First-principles data

Sm3Ni3Sb4 in I-43d / DFT-r2SCAN / shear modulus: 35 GPa / Young's modulus: 92 GPa
Zr3Ti2ZnSb3 in P63/mcm / r2SCAN+rVV10 / shear modulus: 81 GPa / Young's modulus: 200 GPa